Simulation summary

According to r²SCAN, the (110) surface plane of TiRhCuSn [#216] (8.8 Å film) has a mean distance to the closest neighbouring atom of 2.583 angstrom, a distance between the top and bottom atomic planes of the slab of 7.626 angstrom and a closest atom–atom distance of 2.548 angstrom.
According to r²SCAN, the (010) surface plane of ScAsTe [#62] (3.9 Å film) has a mean distance to the closest neighbouring atom of 2.630 angstrom, a distance between the top and bottom atomic planes of the slab of 3.119 angstrom and a closest atom–atom distance of 2.384 angstrom.
At the r²SCAN level, the (100) surface of WCrB [Immm] (6.1 Å film) shows a mean distance to the closest neighbouring atom of 2.085 angstrom, a distance between the top and bottom atomic planes of the slab of 4.573 angstrom and a closest atom–atom distance of 1.708 angstrom.
At the r²SCAN level, the (010) surface plane of Au6Ag2In [#12] (6.3 Å film) shows a mean distance to the closest neighbouring atom of 2.861 angstrom, a distance between the top and bottom atomic planes of the slab of 4.686 angstrom and a closest atom–atom distance of 2.832 angstrom.
According to r²SCAN, the (11-20) surface of MgV4GaC2 [P-6m2] (5.8 Å film) has a mean distance to the closest neighbouring atom of 2.151 angstrom, a distance between the top and bottom atomic planes of the slab of 4.583 angstrom and a closest atom–atom distance of 1.888 angstrom.
At the r²SCAN level, the (11-20) surface plane of PdNiAuIn2 [#156] (6.5 Å film) shows a mean distance to the closest neighbouring atom of 2.639 angstrom, a distance between the top and bottom atomic planes of the slab of 4.611 angstrom and a closest atom–atom distance of 2.510 angstrom.
According to HSE06, the (100) surface of Mg2AgGaSe4 [I-42m] (6.0 Å film) has a mean distance to the closest neighbouring atom of 2.409 angstrom, a distance between the top and bottom atomic planes of the slab of 6.285 angstrom and a closest atom–atom distance of 2.313 angstrom.
At the GGA-PBEsol level, the (010) surface plane of orthorhombic barium vanadium sulfide (5.7 Å film) shows a mean distance to the closest neighbouring atom of 2.415 angstrom, a distance between the top and bottom atomic planes of the slab of 3.811 angstrom and a closest atom–atom distance of 2.191 angstrom.
According to r²SCAN+rVV10, a 2D form of Ge2SbSe3 [#11] (2 layers) has a mean distance to the closest neighbouring atom of 2.530 angstrom, a distance between the outermost atomic planes of 11.45 angstrom and an average spacing between neighboring layers of 6.301 angstrom.
According to GGA-PBEsol, the (110) surface of FeCoGaSi [F-43m] (7.9 Å film) has a mean distance to the closest neighbouring atom of 2.368 angstrom, a distance between the top and bottom atomic planes of the slab of 6.589 angstrom and a closest atom–atom distance of 2.327 angstrom.
At the r²SCAN level, the (100) surface plane of RaAg2SiSe4 [#23] (10.3 Å film) shows a mean distance to the closest neighbouring atom of 2.537 angstrom, a distance between the top and bottom atomic planes of the slab of 9.723 angstrom and a closest atom–atom distance of 2.277 angstrom.
According to GGA-PBEsol, the (010) surface plane of SrWO4 (strontium tungstate) [#36] (14.5 Å film) has a mean distance to the closest neighbouring atom of 1.967 angstrom, a distance between the top and bottom atomic planes of the slab of 12.76 angstrom and a closest atom–atom distance of 1.780 angstrom.
At the r²SCAN level, the (110) surface plane of ScIrCoSn [#216] (6.7 Å film) shows a mean distance to the closest neighbouring atom of 2.662 angstrom, a distance between the top and bottom atomic planes of the slab of 4.721 angstrom and a closest atom–atom distance of 2.576 angstrom.
According to GGA-PBEsol, the (11-20) surface of MgCuAs [P63mc] (6.1 Å film) has a mean distance to the closest neighbouring atom of 2.509 angstrom, a distance between the top and bottom atomic planes of the slab of 4.569 angstrom and a closest atom–atom distance of 2.424 angstrom.
According to r²SCAN, the (010) surface of In4GaAs3Sb2 [Cm] (8.7 Å film) has a mean distance to the closest neighbouring atom of 2.602 angstrom, a distance between the top and bottom atomic planes of the slab of 7.540 angstrom and a closest atom–atom distance of 2.431 angstrom.
At the HSE06 level, the (010) surface plane of Cs2TlAs [#11] (7.5 Å film) shows a mean distance to the closest neighbouring atom of 3.206 angstrom, a distance between the top and bottom atomic planes of the slab of 5.612 angstrom and a closest atom–atom distance of 2.693 angstrom.
At the r²SCAN level, the (010) surface plane of Hf2Mo3Si4 [#14] (10.0 Å film) shows a mean distance to the closest neighbouring atom of 2.512 angstrom, a distance between the top and bottom atomic planes of the slab of 8.565 angstrom and a closest atom–atom distance of 2.368 angstrom.
According to r²SCAN, the (101) surface of Nb2MoGa2 [P4/mbm] (10.9 Å film) has a mean distance to the closest neighbouring atom of 2.567 angstrom, a distance between the top and bottom atomic planes of the slab of 10.29 angstrom and a closest atom–atom distance of 2.442 angstrom.
At the r²SCAN level, the (11-20) surface plane of rhombohedral vanadium sesquioxide (4.8 Å film) shows a mean distance to the closest neighbouring atom of 1.893 angstrom, a distance between the top and bottom atomic planes of the slab of 3.935 angstrom and a closest atom–atom distance of 1.796 angstrom.
According to GGA-PBEsol, the (010) surface plane of Ce2Ni2Sn [#71] (5.8 Å film) has a mean distance to the closest neighbouring atom of 2.533 angstrom, a distance between the top and bottom atomic planes of the slab of 4.406 angstrom and a closest atom–atom distance of 2.319 angstrom.
At the GGA-PBEsol level, the (11-20) surface plane of Co2Al5 [#166] (5.5 Å film) shows a mean distance to the closest neighbouring atom of 2.488 angstrom, a distance between the top and bottom atomic planes of the slab of 4.407 angstrom and a closest atom–atom distance of 2.327 angstrom.
According to r²SCAN, the (110) surface plane of IrRh2Ni2Al5 [#123] (6.2 Å film) has a mean distance to the closest neighbouring atom of 2.493 angstrom, a distance between the top and bottom atomic planes of the slab of 4.398 angstrom and a closest atom–atom distance of 2.397 angstrom.
At the rVV10 level, a 2D form of Mn2SSe2 [#166] (1 layer) shows a mean distance to the closest neighbouring atom of 2.518 angstrom, a distance between the outermost atomic planes of 5.943 angstrom and a length of lattice vector a of 3.563 angstrom.
At the r²SCAN level, the (100) surface of TiMo2Ga2 [P4/mbm] (13.3 Å film) shows a mean distance to the closest neighbouring atom of 2.527 angstrom, a distance between the top and bottom atomic planes of the slab of 12.12 angstrom and a closest atom–atom distance of 2.450 angstrom.
According to r²SCAN, the (001) surface of LaZr8 [I4/mmm] (4.5 Å film) has a mean distance to the closest neighbouring atom of 3.020 angstrom, a distance between the top and bottom atomic planes of the slab of 3.375 angstrom and a closest atom–atom distance of 2.935 angstrom.
According to r²SCAN, the (110) surface plane of CaMgYZn [#216] (5.2 Å film) has a mean distance to the closest neighbouring atom of 2.946 angstrom, a distance between the top and bottom atomic planes of the slab of 3.524 angstrom and a closest atom–atom distance of 2.848 angstrom.
According to r²SCAN, the (10-10) surface plane of Pt3Te2 [#155] (7.8 Å film) has a mean distance to the closest neighbouring atom of 2.565 angstrom, a distance between the top and bottom atomic planes of the slab of 7.138 angstrom and a closest atom–atom distance of 2.529 angstrom.
At the r²SCAN level, the (101) surface plane of Sc3Ru2Pt [#123] (12.2 Å film) shows a mean distance to the closest neighbouring atom of 2.675 angstrom, a distance between the top and bottom atomic planes of the slab of 10.90 angstrom and a closest atom–atom distance of 2.523 angstrom.
At the HSE06 level, the (010) surface plane of SrMn2F6 [#12] (8.1 Å film) (remark: not the ground state) shows a mean distance to the closest neighbouring atom of 2.089 angstrom, a distance between the top and bottom atomic planes of the slab of 6.522 angstrom and a closest atom–atom distance of 1.935 angstrom.
According to r²SCAN, the (010) surface plane of Sc3SbSe2 [#15] (17.6 Å film) has a mean distance to the closest neighbouring atom of 2.729 angstrom, a distance between the top and bottom atomic planes of the slab of 16.54 angstrom and a closest atom–atom distance of 2.601 angstrom.
At the GGA-PBEsol level, the (100) surface plane of FeIr2Pt [#119] (3.8 Å film) shows a mean distance to the closest neighbouring atom of 2.517 angstrom, a distance between the top and bottom atomic planes of the slab of 2.480 angstrom and a closest atom–atom distance of 2.476 angstrom.
According to r²SCAN, the (010) surface of Bi5Sb7 [Cm] (19.9 Å film) has a mean distance to the closest neighbouring atom of 2.909 angstrom, a distance between the top and bottom atomic planes of the slab of 17.52 angstrom and a closest atom–atom distance of 2.815 angstrom.